formula & symmetry & functional & result \\
\hline
wolframite indium tantalate & P2/c & r²SCAN & total (electronic + ionic) dielectric constant 17 \\
Cs3MgH5 & I4/mcm & r²SCAN+rVV10 & density 3.34 g/cm3; ΔE vs. competing phases 1 meV per atom; atomization energy per atom 2.11 eV atom⁻¹ \\